Relaxed structures from a DFT study of interstitial H near the interface of HfO2 on Si(001)

They can include metastable forms and reference structures, such as a clean host or a free molecule. Learned potentials proposed many of the starting structures, and made any amorphous part.

A periodic cell (H5Hf39O90Si104, charge +1), relaxed in r2SCAN:
238
Lattice="10.8885 0 0 0 10.8885 0 -0.3885 -0.5417 31.6355" pbc="T T T"
O 1.212 9.431 0.01
O 1.168 4.159 0.272
Si 7.605 8.374 0.408
Si 5.34 10.714 0.424
Si 0.068 10.513 0.49
Si 2.38 3.087 0.553
Si 10.843 5.206 0.636
Si 2.29 8.304 0.608
Si 7.419 3.19 0.732
Si 5.802 4.985 0.709
Si 1.194 1.347 1.696
Si 9.26 9.476 1.749
Si 6.501 1.352 1.838
Si 3.857 9.528 1.837
Si 3.946 4.133 1.925
Si 9.274 4.052 1.917
Si 1.1 6.799 1.926
Si 6.65 6.798 1.906
Si 7.965 0.012 3.134
Si 2.513 0.031 3.177
Si 10.682 2.634 3.155
Si 2.553 5.491 3.244
Si 5.218 8.147 3.203
Si 10.606 8.165 3.219
Si 5.189 2.682 3.279
Si 8.018 5.485 3.299
Si 1.164 4.054 4.515
Si 1.129 9.541 4.532
Si 6.61 9.53 4.519
Si 3.842 1.341 4.621
Si 9.323 1.326 4.553
Si 6.6 4.077 4.578
Si 3.876 6.828 4.62
Si 9.347 6.818 4.66
Si 5.254 -0.021 5.919
Si 10.671 -0.016 5.93
Si 2.496 2.726 5.942
Si 7.975 2.709 5.917
Si 5.24 5.437 5.947
Si 10.731 5.42 5.93
Si 2.492 8.188 5.929
Si 7.948 8.189 5.938
Si 6.612 1.345 7.291
Si 1.141 1.355 7.286
Si 3.877 4.074 7.311
Si 9.346 4.069 7.271
Si 1.178 6.791 7.311
Si 6.607 6.812 7.289
Si 3.885 9.52 7.279
Si 9.321 9.52 7.313
Si 2.528 0 8.62
Si 10.691 2.72 8.65
Si 7.992 5.447 8.614
Si 5.234 8.153 8.645
Si 7.966 -0.009 8.677
Si 5.252 2.705 8.658
Si 2.536 5.437 8.688
Si 10.685 8.147 8.662
Si 3.868 1.339 10.011
Si 9.345 1.366 10.015
Si 1.163 4.059 10.037
Si 6.642 4.098 9.976
Si 3.918 6.792 10.04
Si 9.335 6.771 10.026
Si 1.193 9.519 9.987
Si 6.583 9.505 10.023
Si 10.743 0.008 11.34
Si 8.003 2.766 11.347
Si 5.212 -0.02 11.381
Si 2.528 2.693 11.399
Si 5.292 5.413 11.38
Si 10.707 5.425 11.407
Si 7.929 8.104 11.364
Si 2.547 8.168 11.366
Si 6.572 1.44 12.628
Si 9.344 9.507 12.588
Si 3.928 4.045 12.729
Si 1.233 6.782 12.727
Si 1.183 1.337 12.797
Si 9.356 4.071 12.797
Si 6.613 6.741 12.811
Si 3.872 9.498 12.792
Si 7.982 0.06 13.811
Si 10.682 8.159 13.958
Si 5.264 2.706 14.137
Si 2.643 5.427 14.101
Si 5.211 8.097 14.146
Si 2.536 -0.016 14.195
Si -0.132 2.74 14.175
Si 7.99 5.382 14.208
Si 6.683 9.603 15.152
Si 9.236 1.331 15.308
Si 9.471 6.771 15.413
Si 1.119 9.426 15.428
Si 1.315 4.099 15.525
Si 3.963 1.309 15.572
Si 6.595 4.028 15.609
Si 3.923 6.734 15.65
Si 8.118 8.35 16.429
Si 10.331 -0.279 16.553
Si 0.343 5.875 16.72
Si 1.984 7.632 16.667
Si 5.559 -0.01 16.754
Si 7.68 2.3 16.797
Si 2.924 2.971 16.901
Si 5.154 5.21 17.11
O 9.183 9.495 17.201
O 6.634 1.115 17.344
O 6.987 7.657 17.329
O 4.044 4.023 17.596
O 10.606 0.426 18.021
H 8.377 2.849 17.987
O 5.017 9.891 17.971
H 2.161 8.068 18.071
O -0.003 5.418 18.233
O 2.382 2.33 18.312
O 5.758 5.756 18.539
Hf 5.995 7.997 19.036
Hf 9.25 10.217 19.303
O 7.741 8.969 19.414
Hf 1.012 1.384 19.455
O 1.69 10.283 19.54
O 3.927 7.88 19.583
Hf 3.695 9.987 19.698
O 10.598 2.831 19.794
O 8.593 6.144 19.847
O 8.107 0.884 19.882
O 4.334 1.054 19.947
O 5.987 3.002 20.017
Hf 10.132 4.852 19.966
Hf 3.95 3.164 20.165
O 10.141 8.73 20.299
Hf 6.845 4.952 20.425
O 2.499 4.552 20.483
O 8.518 3.766 20.643
O 5.51 9.724 20.623
O 10.509 0.366 20.789
Hf 6.264 0.906 20.757
O 6.535 7.126 20.757
O 4.835 5.052 21.044
O 2.101 1.961 21.068
Hf 3.363 6.606 21.133
Hf 8.409 7.835 21.169
Hf 9.235 2.005 21.371
O 0.368 5.261 21.547
Hf 0.879 9.565 21.469
O 1.543 7.632 21.582
O 2.967 10.063 21.634
O 7.655 9.869 21.895
O 7.338 1.937 22.172
O 4.073 2.871 22.219
Hf 1.687 3.793 22.274
O 4.435 7.663 22.339
O 9.164 6.329 22.419
O 6.921 4.932 22.483
O 5.288 0.47 22.641
O -0.201 2.808 22.57
Hf 3.245 0.873 22.711
Hf 5.73 9.097 22.74
O 10.205 8.716 22.846
O 3.064 5.417 22.931
Hf 0.187 6.751 22.994
Hf 5.043 4.503 23.206
O 1.094 -0.282 23.283
O 7.44 7.941 23.263
O 9.24 0.757 23.411
O 2.072 2.233 23.675
Hf 8.651 9.737 23.713
Hf 7.856 5.981 24.001
Hf 0.242 1.46 24.085
Hf 6.825 1.474 24.076
O 0.895 5.025 24.06
O 6.035 3.234 24.392
O 1.669 7.716 24.356
O 6.699 10.343 24.441
O 3.366 -0.27 24.466
O 5.746 5.968 24.516
O 9.971 6.639 24.843
O 5.012 8.569 24.769
Hf 2.65 5.973 24.936
O 3.69 4.213 25.085
O 8.584 4.396 25.21
Hf 1.735 9.588 25.213
O 0.296 2.834 25.548
O 5.158 1.332 25.591
O 8.894 9.575 25.711
O 0.782 0.379 25.806
O 8.032 1.479 25.772
Hf 10.553 4.775 25.761
O 7.676 6.994 25.853
Hf 4.85 10.265 25.887
Hf 5.7 7.226 26.094
Hf 4.402 2.976 26.405
O 1.449 5.629 26.544
O 3.694 6.81 26.487
Hf 9.411 7.719 26.556
O 0.374 8.717 26.74
Hf 7.829 3.26 26.834
O 3.106 9.5 26.775
O 5.964 4.149 26.906
O 6.307 9.196 27.073
Hf 8.062 -0.163 27.299
Hf 0.512 1.799 27.363
O 2.549 2.638 27.364
O 9.806 3.341 27.356
O 9.937 5.96 27.507
O 4.594 0.283 27.949
O 9.881 0.432 27.877
O 7.159 1.662 28.027
Hf 2.386 6.609 28.11
O 6.16 6.712 28.121
O 8.983 8.842 28.237
O 1.47 0.162 28.6
O 3.72 5.226 28.648
Hf 0.045 9.604 28.562
O 7.864 4.295 28.735
O 4.787 2.909 28.819
Hf 3.203 9.918 28.802
Hf 5.901 4.865 28.885
Hf 10.124 4.592 29.015
O 1.717 8.411 28.977
O 0.56 2.934 29.098
Hf 2.539 3.578 29.171
O 1.244 5.321 29.186
Hf 6.407 8.462 29.18
O 7.08 -0.467 29.267
Hf 5.709 1.152 29.295
O 4.431 8.421 29.251
H 9.048 -0.409 30.413
O 7.514 7.373 30.52
O 9.994 10.294 30.546
O 4.448 -0.045 30.62
O 2.772 2.409 30.77
O 5.368 4.897 30.792
H 7.256 2.302 30.886
O 9.766 5.123 30.888
H 2.558 7.079 31.1
O 6.071 9.015 31.603

A periodic cell (H5Hf39O90Si104, charge +1), relaxed in r2SCAN:
238
Lattice="10.8885 0 0 0 10.8885 0 -0.3885 -0.5417 31.6355" pbc="T T T"
O 1.305 9.329 0.151
O 1.159 4.097 0.264
Si 7.617 8.329 0.382
Si 0.125 10.445 0.404
Si 5.332 10.648 0.426
Si 2.271 2.963 0.646
Si 7.438 3.176 0.693
Si 5.835 5.003 0.696
Si 10.853 5.171 0.656
Si 2.372 8.201 0.68
Si 9.295 9.442 1.688
Si 1.144 1.242 1.776
Si 6.527 1.315 1.792
Si 3.959 4.071 1.829
Si 9.276 4.013 1.924
Si 6.69 6.772 1.939
Si 3.899 9.472 1.892
Si 1.128 6.724 1.962
Si 7.99 -0.037 3.094
Si 2.535 -0.025 3.213
Si 5.199 2.636 3.229
Si 10.667 2.593 3.187
Si 2.576 5.396 3.232
Si 5.262 8.105 3.243
Si 10.611 8.126 3.197
Si 8.045 5.449 3.319
Si 1.179 3.998 4.529
Si 1.132 9.485 4.535
Si 6.649 9.505 4.526
Si 3.868 1.311 4.617
Si 9.31 1.273 4.559
Si 6.6 4.034 4.56
Si 3.892 6.76 4.609
Si 9.376 6.788 4.665
Si 10.679 -0.059 5.93
Si 5.279 -0.05 5.916
Si 7.969 2.666 5.912
Si 5.254 5.389 5.949
Si 10.753 5.385 5.934
Si 2.503 8.128 5.918
Si 7.975 8.157 5.945
Si 2.516 2.68 5.951
Si 1.15 1.314 7.285
Si 6.62 1.313 7.303
Si 3.888 4.038 7.318
Si 9.352 4.032 7.259
Si 1.192 6.752 7.32
Si 6.62 6.778 7.282
Si 3.896 9.48 7.26
Si 9.336 9.487 7.325
Si 2.54 -0.041 8.613
Si 10.7 2.688 8.643
Si 8.004 5.415 8.608
Si 5.245 8.123 8.637
Si 7.978 -0.039 8.684
Si 5.261 2.674 8.667
Si 2.55 5.404 8.696
Si 10.701 8.115 8.668
Si 3.872 1.306 10.009
Si 9.354 1.342 10.017
Si 1.167 4.03 10.036
Si 6.651 4.074 9.976
Si 9.342 6.742 10.025
Si 3.928 6.769 10.04
Si 1.205 9.491 9.99
Si 6.588 9.477 10.022
Si -0.135 -0.014 11.34
Si 8.012 2.745 11.348
Si 5.218 -0.045 11.382
Si 2.534 2.665 11.396
Si 5.302 5.392 11.38
Si 10.714 5.402 11.407
Si 2.558 8.145 11.37
Si 7.936 8.079 11.362
Si 6.574 1.422 12.626
Si 9.348 9.488 12.585
Si 3.931 4.027 12.724
Si 1.236 6.764 12.728
Si 1.189 1.317 12.799
Si 9.361 4.054 12.799
Si 6.618 6.723 12.812
Si 3.877 9.48 12.796
Si 7.986 0.044 13.807
Si 10.687 8.147 13.959
Si 5.268 2.695 14.136
Si 2.647 5.411 14.098
Si 5.218 8.082 14.149
Si 2.541 -0.032 14.201
Si -0.126 2.724 14.173
Si 7.994 5.369 14.209
Si 6.683 9.596 15.154
Si 9.239 1.319 15.302
Si 9.468 6.766 15.413
Si 1.118 9.418 15.434
Si 1.315 4.091 15.522
Si 3.963 1.306 15.574
Si 6.595 4.022 15.61
Si 3.922 6.722 15.647
Si 8.119 8.349 16.433
Si 10.327 -0.283 16.56
Si 0.339 5.868 16.715
Si 1.982 7.619 16.665
Si 5.562 -0.007 16.753
Si 7.688 2.296 16.789
Si 2.92 2.971 16.902
Si 5.153 5.209 17.112
O 9.178 9.494 17.207
O 6.644 1.112 17.343
O 6.982 7.657 17.329
O 4.045 4.019 17.605
O 10.586 0.439 18.024
H 8.391 2.843 17.977
O 5.014 9.905 17.974
H 2.155 8.047 18.072
O -0.012 5.417 18.228
O 2.366 2.347 18.315
O 5.749 5.767 18.539
Hf 5.985 8.018 19.027
Hf 9.219 10.25 19.309
O 7.72 8.994 19.404
Hf 0.989 1.406 19.457
O 1.679 10.313 19.542
O 3.918 7.922 19.568
Hf 3.684 10.021 19.702
O 10.57 2.848 19.795
O 8.58 6.163 19.841
O 8.083 0.922 19.899
O 4.312 1.091 19.945
O 5.967 3.034 20.036
Hf 10.117 4.869 19.963
Hf 3.922 3.201 20.142
O 10.123 8.763 20.29
Hf 6.837 4.984 20.434
O 2.476 4.587 20.459
O 5.498 9.768 20.63
O 8.501 3.791 20.656
O 10.486 0.392 20.795
Hf 6.238 0.963 20.769
O 6.527 7.156 20.756
O 4.814 5.098 21.025
O 2.07 1.987 21.074
Hf 3.324 6.649 21.104
Hf 8.402 7.864 21.171
Hf 9.216 2.032 21.385
O 0.355 5.277 21.542
Hf 0.854 9.598 21.473
O 1.512 7.664 21.551
O 2.943 10.09 21.64
O 7.672 9.877 21.879
O 7.321 1.972 22.2
O 4.012 2.944 22.203
Hf 1.688 3.825 22.275
O 4.428 7.678 22.32
O 9.148 6.344 22.414
O 6.899 4.951 22.497
O 5.258 0.516 22.638
O -0.206 2.837 22.577
Hf 3.224 0.898 22.713
Hf 5.729 9.116 22.718
O 10.186 8.731 22.834
O 3.008 5.506 22.888
Hf 0.167 6.771 22.977
Hf 4.989 4.596 23.157
O 1.051 -0.243 23.294
O 7.429 7.957 23.256
O 9.219 0.796 23.441
O 2.072 2.267 23.701
Hf 8.643 9.764 23.718
Hf 7.857 6.014 24.024
Hf 0.228 1.507 24.098
Hf 6.821 1.486 24.109
O 0.875 5.066 24.07
O 1.634 7.78 24.317
O 5.838 3.212 24.38
O 6.709 10.361 24.38
O 3.33 -0.229 24.478
O 5.773 5.967 24.546
O 5.003 8.591 24.744
O 9.952 6.661 24.841
Hf 2.607 6.076 24.927
O 3.638 4.329 24.952
Hf 1.676 9.624 25.239
O 8.538 4.418 25.279
O 5.216 1.271 25.592
O 0.283 2.893 25.565
O 8.863 9.63 25.724
O 0.795 0.454 25.826
O 7.994 1.521 25.817
Hf 10.536 4.833 25.778
O 7.693 7.063 25.851
Hf 4.801 10.252 25.891
Hf 4.418 3.013 26.115
Hf 5.719 7.264 26.094
O 3.696 6.858 26.472
O 1.442 5.715 26.553
Hf 9.454 7.796 26.571
O 0.373 8.765 26.712
O 3.067 9.524 26.784
Hf 7.837 3.268 26.933
O 5.873 3.992 27.017
O 6.251 9.193 27.065
O 2.679 2.75 27.325
Hf 8.039 -0.155 27.362
Hf 0.504 1.848 27.364
O 9.825 3.381 27.416
O 9.945 6.011 27.531
O 9.878 0.515 27.866
O 4.538 0.347 27.974
O 7.156 1.671 28.115
Hf 2.43 6.704 28.124
O 6.158 6.687 28.098
O 8.969 8.914 28.232
O 3.762 5.262 28.622
O 1.499 0.281 28.674
Hf -0.028 9.736 28.706
O 7.847 4.327 28.761
Hf 3.175 9.924 28.807
Hf 10.223 4.658 29.029
Hf 5.894 4.872 28.954
O 1.654 8.48 28.985
O 0.673 2.998 29.072
Hf 2.669 3.62 29.113
O 1.321 5.373 29.193
O 4.335 8.334 29.167
Hf 6.341 8.426 29.192
O 6.967 10.367 29.237
Hf 5.688 1.13 29.347
O 4.745 2.939 29.315
H 1.872 1.407 30.233
O 7.5 7.332 30.486
O 10.229 10.278 30.523
O 4.395 -0.135 30.623
O 2.463 2.025 30.724
O 5.395 5.109 30.849
H 7.344 2.295 30.87
O 9.809 5.12 30.901
H 2.644 6.995 31.157
O 6.031 8.932 31.568

A periodic cell (H5Hf39O90Si104, net moment 1 μB), relaxed in r2SCAN:
238
Lattice="10.8885 0 0 0 10.8885 0 -0.3885 -0.5417 31.6355" pbc="T T T"
O 1.173 4.14 0.229
O 1.317 9.358 0.187
Si 7.626 8.398 0.371
Si 0.148 10.489 0.393
Si 5.345 10.698 0.405
Si 8.081 2.499 0.513
Si 2.386 3.073 0.522
Si 10.868 5.193 0.625
Si 5.167 5.636 0.607
Si 2.389 8.211 0.654
Si 1.212 1.327 1.665
Si 9.315 9.482 1.679
Si 6.559 1.296 1.806
Si 9.282 4.023 1.862
Si 3.934 4.124 1.905
Si 1.146 6.738 1.944
Si 6.621 6.879 1.88
Si 3.913 9.499 1.856
Si 2.535 0.02 3.144
Si 7.994 -0.048 3.124
Si 10.708 2.628 3.132
Si 5.254 2.687 3.193
Si 7.968 5.447 3.189
Si 10.621 8.143 3.166
Si 2.561 5.437 3.278
Si 5.265 8.183 3.259
Si 9.343 1.307 4.52
Si 1.173 4.016 4.533
Si 6.611 4.066 4.543
Si 1.144 9.521 4.493
Si 3.897 1.331 4.555
Si 3.897 6.813 4.61
Si 9.34 6.772 4.57
Si 6.657 9.527 4.566
Si 5.276 -0.015 5.912
Si 10.691 -0.037 5.901
Si 2.537 2.687 5.915
Si 7.991 2.694 5.882
Si 5.257 5.418 5.93
Si 10.721 5.404 5.898
Si 7.986 8.141 5.921
Si 2.502 8.174 5.905
Si 9.353 4.051 7.25
Si 1.169 1.327 7.26
Si 6.63 1.345 7.279
Si 3.892 4.054 7.291
Si 1.177 6.776 7.28
Si 6.626 6.787 7.274
Si 3.898 9.509 7.255
Si 9.346 9.493 7.288
Si 2.542 -0.023 8.608
Si 7.982 -0.03 8.649
Si 5.267 2.696 8.649
Si 10.711 2.7 8.618
Si 8.003 5.423 8.603
Si 5.247 8.138 8.621
Si 10.702 8.131 8.65
Si 2.54 5.42 8.659
Si 3.879 1.324 9.996
Si 9.361 1.347 9.989
Si 1.171 4.044 10.016
Si 6.651 4.084 9.97
Si 3.924 6.777 10.014
Si 9.345 6.755 10.01
Si 1.206 9.501 9.977
Si 6.594 9.491 10.002
Si -0.137 -0.007 11.325
Si 8.015 2.746 11.329
Si 7.937 8.09 11.347
Si 5.221 -0.036 11.366
Si 2.535 2.679 11.381
Si 5.294 5.401 11.365
Si 10.714 5.409 11.391
Si 2.557 8.15 11.352
Si 6.58 1.424 12.615
Si 9.348 9.493 12.575
Si 3.93 4.033 12.715
Si 1.237 6.768 12.714
Si 1.188 1.324 12.783
Si 9.36 4.056 12.782
Si 6.616 6.73 12.796
Si 3.878 9.484 12.777
Si 7.984 0.043 13.803
Si 10.685 8.146 13.948
Si 5.269 2.694 14.122
Si 2.642 5.413 14.089
Si 5.215 8.085 14.136
Si 2.539 -0.031 14.182
Si -0.13 2.726 14.162
Si 7.992 5.369 14.195
Si 6.681 9.591 15.148
Si 9.238 1.318 15.297
Si 9.467 6.763 15.405
Si 1.116 9.418 15.421
Si 1.31 4.09 15.513
Si 3.962 1.301 15.557
Si 6.592 4.021 15.599
Si 3.92 6.722 15.635
Si 8.113 8.341 16.43
Si 10.327 10.601 16.555
Si 5.553 -0.018 16.747
Si 0.337 5.864 16.718
Si 1.982 7.619 16.655
Si 7.68 2.292 16.783
Si 2.913 2.959 16.887
Si 5.144 5.202 17.103
O 9.179 9.484 17.197
O 6.635 1.107 17.325
O 6.981 7.649 17.328
O 4.031 4.015 17.566
O 10.592 0.423 18.019
H 8.38 2.838 17.972
O 5.005 9.889 17.961
H 2.168 8.056 18.057
O -0.013 5.415 18.23
O 2.353 2.315 18.282
O 5.736 5.752 18.531
Hf 5.979 7.996 19.036
Hf 9.233 10.227 19.307
O 7.722 8.978 19.407
Hf 1 1.395 19.462
O 1.677 10.292 19.54
O 3.912 7.884 19.578
Hf 3.682 9.995 19.702
O 10.579 2.837 19.784
O 8.583 6.146 19.849
O 8.09 0.894 19.884
O 4.337 1.058 19.933
O 5.982 3.01 20.03
Hf 10.122 4.856 19.976
Hf 3.95 3.165 20.209
O 10.119 8.741 20.308
Hf 6.836 4.95 20.445
O 2.491 4.556 20.488
O 5.494 9.72 20.621
O 8.512 3.773 20.662
O 6.523 7.122 20.746
O 10.492 0.375 20.783
Hf 6.253 0.888 20.775
O 2.096 1.97 21.068
O 4.824 5.056 21.057
Hf 3.346 6.614 21.141
Hf 8.388 7.845 21.172
Hf 9.215 2.006 21.385
O 0.359 5.278 21.549
Hf 0.866 9.58 21.477
O 1.531 7.646 21.581
O 2.958 10.066 21.632
O 7.629 9.899 21.889
O 7.313 1.939 22.188
O 4.063 2.875 22.243
Hf 1.675 3.812 22.289
O 4.429 7.667 22.332
O 9.154 6.353 22.418
O 6.912 4.938 22.497
O 5.252 0.464 22.644
O -0.214 2.827 22.557
Hf 3.207 0.863 22.744
Hf 5.707 9.11 22.759
O 3.051 5.434 22.94
O 10.201 8.743 22.86
Hf 0.178 6.769 23.005
Hf 5.028 4.528 23.229
O 7.428 7.963 23.246
O 1.089 -0.238 23.258
O 9.234 0.77 23.397
O 2.054 2.26 23.682
Hf 8.632 9.757 23.717
Hf 7.852 6.008 24.018
Hf 0.221 1.485 24.088
Hf 6.788 1.486 24.099
O 0.885 5.048 24.068
O 5.998 3.249 24.427
O 1.661 7.731 24.351
O 6.678 10.351 24.437
O 3.322 -0.264 24.486
O 5.747 5.989 24.518
O 9.954 6.663 24.842
O 4.983 8.569 24.765
Hf 2.638 5.998 24.968
O 3.684 4.243 25.094
O 8.571 4.423 25.212
Hf 1.671 9.58 25.265
O 0.272 2.87 25.536
O 5.139 1.326 25.591
O 8.864 9.619 25.707
O 0.745 0.409 25.792
O 8.008 1.515 25.763
Hf 10.544 4.816 25.774
O 7.672 7.037 25.847
Hf 4.799 10.26 25.894
Hf 5.699 7.239 26.116
Hf 4.415 2.995 26.404
O 3.697 6.803 26.524
O 1.442 5.669 26.569
Hf 9.425 7.776 26.574
O 0.355 8.726 26.721
Hf 7.824 3.291 26.84
O 3.065 9.482 26.783
O 5.965 4.196 26.919
O 6.236 9.178 27.061
Hf 8.028 -0.133 27.317
O 2.532 2.71 27.337
Hf 0.502 1.836 27.354
O 9.8 3.387 27.35
O 9.912 5.999 27.512
O 4.511 0.318 27.936
O 9.834 0.508 27.859
O 7.107 1.703 28.017
O 6.146 6.707 28.139
Hf 2.395 6.678 28.166
O 8.914 8.907 28.215
O 1.454 0.228 28.542
O 7.869 4.311 28.744
Hf -0.052 9.726 28.676
O 4.744 2.952 28.751
O 3.726 5.311 28.808
Hf 3.134 9.939 28.808
Hf 5.908 4.859 28.922
Hf 10.117 4.632 29.016
O 1.648 8.47 28.998
O 0.552 2.977 29.088
O 6.941 -0.446 29.19
Hf 2.528 3.62 29.16
O 1.23 5.368 29.18
O 4.363 8.408 29.217
Hf 6.354 8.473 29.179
Hf 5.649 1.169 29.275
O 7.474 7.341 30.49
O 10.227 10.231 30.5
O 4.41 -0.048 30.623
O 2.782 2.417 30.736
H 6.958 2.498 30.929
O 5.55 4.653 30.889
O 9.782 5.153 30.898
H 2.605 7.043 31.085
O 6.076 9.022 31.534
H 8.666 1.002 31.554

A periodic cell (H5Hf39O90Si104, net moment 1 μB), relaxed in r2SCAN:
238
Lattice="10.8885 0 0 0 10.8885 0 -0.3885 -0.5417 31.6355" pbc="T T T"
O 1.339 9.338 0.127
O 1.199 4.116 0.272
Si 7.661 8.368 0.381
Si 0.186 10.483 0.405
Si 5.385 10.7 0.438
Si 2.435 3.064 0.598
Si 7.465 3.16 0.746
Si 5.861 4.959 0.737
Si 0.017 5.191 0.689
Si 2.401 8.214 0.685
Si 1.259 1.3 1.71
Si 9.349 9.471 1.69
Si 6.559 1.319 1.856
Si 9.326 4.018 1.933
Si 6.718 6.788 1.9
Si 3.946 9.488 1.878
Si 4.008 4.109 1.95
Si 1.175 6.745 1.995
Si 8.039 -0.033 3.121
Si 2.576 -0.004 3.194
Si 10.743 2.595 3.163
Si 5.3 8.113 3.234
Si 10.645 8.145 3.211
Si 5.24 2.642 3.298
Si 2.614 5.437 3.299
Si 8.07 5.462 3.305
Si 1.211 4.006 4.548
Si 1.174 9.511 4.538
Si 6.685 9.504 4.537
Si 3.893 1.305 4.646
Si 9.374 1.291 4.559
Si 6.649 4.052 4.588
Si 3.939 6.799 4.647
Si 9.401 6.796 4.668
Si 5.311 -0.053 5.931
Si 10.717 -0.046 5.94
Si 8.025 2.676 5.92
Si 10.776 5.392 5.941
Si 2.538 8.158 5.936
Si 2.544 2.683 5.969
Si 5.292 5.406 5.97
Si 8.004 8.158 5.957
Si 1.179 1.321 7.308
Si 6.659 1.32 7.303
Si 3.919 4.045 7.329
Si 9.387 4.042 7.281
Si 1.222 6.764 7.323
Si 6.654 6.787 7.308
Si 3.929 9.492 7.289
Si 9.367 9.495 7.33
Si 2.568 -0.033 8.63
Si 8.034 5.419 8.624
Si 8.005 -0.034 8.686
Si 5.292 2.675 8.668
Si 10.726 2.693 8.659
Si 2.575 5.411 8.698
Si 5.271 8.125 8.655
Si 10.727 8.119 8.671
Si 3.9 1.313 10.019
Si 9.374 1.344 10.028
Si 1.193 4.038 10.047
Si 6.674 4.076 9.984
Si 9.372 6.747 10.037
Si 1.227 9.493 10
Si 6.614 9.485 10.033
Si 3.949 6.769 10.053
Si -0.118 -0.015 11.341
Si 5.237 -0.042 11.385
Si 2.557 2.668 11.398
Si 8.028 2.744 11.352
Si 5.32 5.388 11.382
Si 10.739 5.405 11.414
Si 2.575 8.142 11.374
Si 7.96 8.081 11.362
Si 6.587 1.424 12.632
Si 9.366 9.488 12.589
Si 3.953 4.021 12.73
Si 1.262 6.758 12.74
Si 1.206 1.317 12.798
Si 9.379 4.053 12.8
Si 6.639 6.721 12.81
Si 3.893 9.48 12.797
Si 7.996 0.04 13.793
Si 10.701 8.142 13.944
Si 5.278 2.685 14.134
Si 2.667 5.401 14.093
Si 5.232 8.074 14.138
Si 2.551 -0.034 14.192
Si -0.112 2.72 14.169
Si 8.008 5.364 14.203
Si 6.688 9.596 15.143
Si 9.241 1.315 15.29
Si 9.483 6.766 15.399
Si 1.122 9.416 15.42
Si 1.326 4.091 15.521
Si 3.969 1.298 15.575
Si 6.603 4.014 15.604
Si 3.937 6.713 15.64
Si 8.126 8.342 16.407
Si 10.33 10.599 16.533
Si 1.995 7.619 16.641
Si 5.566 -0.019 16.742
Si 0.351 5.875 16.698
Si 7.688 2.283 16.774
Si 2.926 2.967 16.894
Si 5.158 5.195 17.098
O 9.183 9.487 17.201
O 6.646 1.099 17.344
O 7.008 7.647 17.332
O 4.05 4.011 17.616
O 10.591 0.43 18.009
H 8.392 2.829 17.963
H 2.176 8.061 18.044
O 5.02 9.885 17.976
O -0.018 5.432 18.218
O 2.373 2.348 18.321
O 5.755 5.757 18.533
Hf 5.975 8.006 18.997
Hf 9.217 10.235 19.279
Hf 0.977 1.398 19.431
O 7.699 8.998 19.416
O 1.664 10.3 19.542
O 3.904 7.894 19.578
Hf 3.67 10 19.685
O 10.563 2.847 19.774
O 8.069 0.899 19.88
O 4.3 1.071 19.938
Hf 10.11 4.871 19.938
O 8.575 6.173 19.856
O 5.945 3.02 20.026
Hf 3.906 3.181 20.126
O 10.099 8.756 20.295
Hf 6.807 4.978 20.41
O 2.46 4.577 20.468
O 8.48 3.79 20.611
O 5.464 9.751 20.637
O 6.501 7.145 20.737
O 10.472 0.389 20.776
Hf 6.224 0.927 20.756
O 4.796 5.078 21.029
O 2.057 1.978 21.058
Hf 3.325 6.628 21.112
Hf 8.368 7.854 21.156
Hf 9.188 2.032 21.336
O 0.326 5.283 21.538
Hf 0.844 9.59 21.456
O 1.5 7.654 21.572
O 2.935 10.085 21.632
O 7.596 9.909 21.898
O 7.298 1.972 22.169
O 4.01 2.911 22.203
Hf 1.657 3.813 22.255
O 4.401 7.671 22.328
O 9.12 6.356 22.431
O -0.243 2.832 22.537
O 6.88 4.958 22.483
O 5.24 0.515 22.642
Hf 3.199 0.901 22.704
Hf 5.675 9.123 22.729
O 10.155 8.739 22.846
O 3.024 5.442 22.925
Hf 0.144 6.771 22.983
Hf 4.998 4.535 23.183
O 7.386 7.966 23.249
O 1.04 -0.262 23.271
O 9.179 0.786 23.41
O 2.023 2.264 23.67
Hf 8.597 9.762 23.698
Hf 0.183 1.488 24.037
Hf 7.81 6.019 24.01
Hf 6.781 1.502 24.072
O 0.859 5.053 24.06
O 1.639 7.743 24.332
O 5.942 3.246 24.385
O 6.639 10.374 24.435
O 3.302 -0.225 24.474
O 5.699 5.987 24.524
O 9.93 6.665 24.846
O 4.943 8.586 24.754
Hf 2.621 6.011 24.927
O 3.635 4.244 25.108
Hf 1.663 9.59 25.223
O 8.539 4.437 25.255
O 0.179 2.859 25.503
O 5.133 1.349 25.611
O 8.824 9.649 25.703
O 0.733 0.429 25.779
O 7.98 1.538 25.785
Hf 10.526 4.83 25.763
O 7.637 7.061 25.837
Hf 4.79 10.284 25.873
Hf 5.663 7.268 26.095
Hf 4.391 3.005 26.394
O 1.386 5.708 26.52
O 3.651 6.814 26.518
Hf 9.398 7.821 26.538
O 0.329 8.764 26.689
O 3.056 9.491 26.762
Hf 7.838 3.284 26.866
O 5.972 4.151 26.912
O 6.221 9.207 27.055
Hf 7.995 -0.122 27.321
Hf 0.485 1.788 27.279
O 2.435 2.729 27.369
O 9.867 3.427 27.416
O 9.87 6.071 27.548
O 4.491 0.33 27.946
O 9.822 0.51 27.856
O 7.118 1.728 28.068
Hf 2.315 6.629 28.111
O 6.11 6.729 28.119
O 8.899 8.922 28.216
O 1.438 0.215 28.529
O 3.686 5.291 28.728
Hf -0.073 9.721 28.688
O 4.695 2.953 28.758
O 7.857 4.364 28.762
Hf 3.127 9.908 28.772
Hf 5.846 4.9 28.889
Hf 9.953 4.729 29.032
O 1.624 8.425 28.954
O 1.187 5.195 29.071
O 6.931 -0.44 29.19
Hf 2.58 3.598 29.183
Hf 6.363 8.479 29.199
Hf 5.633 1.155 29.3
O 0.441 2.782 29.272
O 4.38 8.443 29.25
H 0.369 2.181 30.022
O 7.505 7.342 30.479
O 10.26 10.296 30.516
O 4.459 -0.027 30.656
O 2.751 2.39 30.758
O 5.399 4.829 30.799
H 7.259 2.287 30.889
O 9.843 5.173 30.945
H 2.643 6.983 31.152
O 6.105 9.004 31.553
